Calculated properties

- BaCaTiNbO6 (P4mm), at 5 gigapascals: AM05 DOS at the Fermi level 0.205 states/eV per atom
- LaYPt4Sn4 (P4mm): DFT-PBE DOS at the Fermi level 0.601 states/eV per atom
- ZrVC2 (P4/mmm): DFT-PBE DOS at the Fermi level 0.506 states/eV per atom, average electron speed at the Fermi level 3.888 10⁵ m/s
- Ta2MoGa (Fm-3m), with the lattice vectors of Ta2MoLi: DFT-r2SCAN DOS at the Fermi level 1.208 states/eV per atom, average electron speed at the Fermi level 3.003 10⁵ m/s
- ReWS2Se2 (P-6m2): r2SCAN+rVV10 DOS at the Fermi level 0.425 states/eV per atom
- CoAg (R-3m): DFT-PBEsol DOS at the Fermi level 1.106 states/eV per atom, average electron speed at the Fermi level 3.470 10⁵ m/s, near-EF spin polarization -74.44 %, largest on-site spin moment 1.904 Bohr magnetons
- LiGa2 (P6/mmm): PBE+D3(BJ) DOS at the Fermi level 0.333 states/eV per atom
- B1 TaC: SCAN DOS at the Fermi level 0.303 states/eV per atom, average electron speed at the Fermi level 10.10 10⁵ m/s
- 4H-Cu (P63/mmc), +1.5% uniaxial strain along [11-20], other dimensions held: DFT-PBE DOS at the Fermi level 0.299 states/eV per atom, average electron speed at the Fermi level 9.894 10⁵ m/s
- LuSe (F-43m): BLYP DOS at the Fermi level 0.517 states/eV per atom, average electron speed at the Fermi level 5.779 10⁵ m/s
- NiS (Fm-3m), -1% biaxial strain in the (001) plane: BLYP DOS at the Fermi level 0.766 states/eV per atom, average electron speed at the Fermi level 6.241 10⁵ m/s, strain energy 2.137 meV atom⁻¹, average in-plane stress (tensile positive) -2.323 GPa
- TiN (Fm-3m), at 9 gigapascals: DFT-PBEsol DOS at the Fermi level 0.393 states/eV per atom, average electron speed at the Fermi level 7.555 10⁵ m/s, Hill shear modulus 220.4 GPa, VRH Young's modulus 543.7 GPa, c11 738.8 GPa, c12 140.1 GPa; vs observed: TiN (Fm-3m) at ambient pressure: shear modulus 173 GPa (Brillouin scattering), Young's modulus 440 GPa; TiN (cubic, Fm-3m) at ambient pressure: C11 625 GPa, C12 171 GPa
- ordered InP0.5Sb0.5 (R3m): DFT-PBEsol DOS at the Fermi level 0.049 states/eV per atom
- HfTaNi2 (P4/mmm): DFT-PBE DOS at the Fermi level 0.979 states/eV per atom, average electron speed at the Fermi level 3.535 10⁵ m/s
- NiMn3Te4 (C2/m): DFT-r2SCAN DOS at the Fermi level 0.239 states/eV per atom, near-EF spin polarization 68.25 %, largest on-site spin moment 4.184 Bohr magnetons
- CaGa5 (F-43m): DFT-r2SCAN DOS at the Fermi level 0.569 states/eV per atom
- TiTaNi2Al4 (Pmm2): DFT-PBE DOS at the Fermi level 0.640 states/eV per atom
- MnS (P63/mmc), +2.25% shear strain between [1-100] and [0001]: DFT-PBEsol DOS at the Fermi level 0.044 states/eV per atom, largest on-site spin moment 3.892 Bohr magnetons; vs observed: unstrained MnS (α, Fm-3m): ordered moment 5 μB (for Mn, low temperature, neutron diffraction)
- MoReSe4 (P-6m2), with the lattice vectors of MoReS4: rVV10 DOS at the Fermi level 0.519 states/eV per atom
- L12 Ni3Fe (Pm-3m), -4.5% biaxial strain in the (001) plane, other dimensions held: DFT (LDA) DOS at the Fermi level 0.736 states/eV per atom, average electron speed at the Fermi level 3.168 10⁵ m/s, near-EF spin polarization -57.74 %, largest on-site spin moment 2.701 Bohr magnetons; vs observed: unstrained Ni3Fe (Cu3Au type, Pm-3m): ordered moment 2.97 μB (for Fe, ordered, neutron diffraction)
- TaCoAl2 (I-4m2): DFT-PBE DOS at the Fermi level 0.611 states/eV per atom, average electron speed at the Fermi level 3.194 10⁵ m/s
- WPb2 (P6222): DFT-PBE DOS at the Fermi level 0.660 states/eV per atom
- NaVSe2 (R-3m): DFT-PBEsol DOS at the Fermi level 1.559 states/eV per atom, average electron speed at the Fermi level 1.014 10⁵ m/s, near-EF spin polarization 100 %, largest on-site spin moment 1.815 Bohr magnetons
- 1T-PtSe2 (P-3m1): rev-vdW-DF2 DOS at the Fermi level 0.271 states/eV per atom, average electron speed at the Fermi level 3.686 10⁵ m/s
- NbSSe (P63mc): PBE+D3(BJ) DOS at the Fermi level 0.992 states/eV per atom
- Ti2NiSn (Ama2), on the lattice of Mn2NiSn: DFT-PBEsol DOS at the Fermi level 0.811 states/eV per atom
- TaMoGe2Si2 (Cm): DFT-PBEsol DOS at the Fermi level 0.272 states/eV per atom
- PtNiGeSi (Pmn21), strained +1.5% in shear between [100] and [010]: DFT-PBEsol DOS at the Fermi level 0.312 states/eV per atom, strain energy 0.846 meV atom⁻¹, tangential stress 1.281 GPa
- MnSe (P63/mmc), with the lattice vectors of MnTe: DFT-PBEsol DOS at the Fermi level 0.751 states/eV per atom, average electron speed at the Fermi level 3.172 10⁵ m/s, near-EF spin polarization 29.13 %, largest on-site spin moment 4.235 Bohr magnetons
- ordered Ga0.125Al0.875 (R-3m): PBE+D3 DOS at the Fermi level 0.415 states/eV per atom
- YAl2Si2 (P-3m1): DFT-PBEsol DOS at the Fermi level 0.320 states/eV per atom
- Pb2NbZrO6 (P4/mmm): DFT-PBEsol DOS at the Fermi level 0.394 states/eV per atom